[r²SCAN] Zr₂RhCu intermetallic in P2₁/m, No. 11: wavelength of the dip in R(λ) = 470 nm, dip reflectance = 47 %
[r²SCAN+rVV10] BiOAt in P4/nmm, No. 129: number of electrons in occupied 6p states per At atom = 5.3, centre of gravity of the occupied At 6p states with respect to the top of the valence band = -1.55 eV
[r²SCAN] HfVRh₄Zn₂ intermetallic in P4/mmm, No. 123: average volume per atom = 14.2 Å3/atom
[r²SCAN] Y₂AgZn₂ intermetallic in C2/m, No. 12: shear modulus G = 26.1 GPa, Young's modulus E = 69.6 GPa, ν = 0.34, crystal density = 6.30 g/cc, inverse volume compressibility = 70.3 GPa, universal anisotropic index = 0.31